Calculated properties

formula	symmetry	method	density [g/cm³]	mean nearest-neighbour (NN) spacing [angstrom]	unit-cell edge length a [angstrom]	c-axis lattice parameter [angstrom]	mean distance between the barium site and the 2 closest atoms [angstrom]
tetragonal Ba3C2Sn2Zr3	P-4m2	DFT (PBEsol)	6.330	2.611	4.891	10.39	2.701